DFT results

* Sr₂ZrSnO₆ (I4/m, #87), biaxial ε_∥ = -2%, (110) plane: DFT (PBEsol) calculated band gap E_g 4.41 eV
* Ba2VNbO6 (P4/mmm), +1.5% uniaxial strain along [001]: DFT (PBEsol) unit-cell edge length a 4.005 Å, c lattice constant 8.148 Å, theoretical density 6.536 g/cm3, mean NN distance 2.157 Å, shortest V–neighbor distance in the first coordination shell 2.003 Å, maximum distance from V to its first-shell neighbors 2.067 Å
* β-HgS (F-43m, #216): DFT (PBEsol) mean NN distance 2.552 Å, unit-cell edge length a 5.894 Å, mean distance between the sulfur site and the 4 closest atoms 2.552 Å; vs experiment: a = 5.852 Å (sphalerite, 298 K)
* Cr2Pd3C (P4332): DFT (PBE) average volume per atom 13.2 Å³ per atom
* RbCuTiN₂ (P-4m2, #115), -3% [100] uniaxial strain: DFT (PBEsol) (remark: doubtful) CBM effective mass 0.43 m0
* Tl₂Ba₂CuO₆ (I4/mmm, #139), biaxial ε_∥ = +1.5%, (100) plane: DFT (PBE) strain energy per atom 2.623 meV atom⁻¹, avg. in-plane stress (+ = tension) 1.867 GPa
* InAl2GaPAs3 (Pm), +1% biaxial strain in the (001) plane: DFT (PBEsol) maximum distance from P to its first-shell neighbors 2.551 Å, out-of-plane strain ε_⊥ for the (001) orientation -0.582 %
* Mg₃ZnO₄ (Cmmm, #65): rigid-ion Morse (force field) G_H 103.6 GPa, VRH-averaged elastic modulus E 259.1 GPa